DFT results

calcium selenide (CaSe) (Fm3̄m), on the lattice of CaS by HSE06 → calculated smallest direct gap 3.932 eV [experiment: unstrained CaSe (NaCl structure, Fm-3m): smallest direct gap = 4.9 eV (2 K, at X)]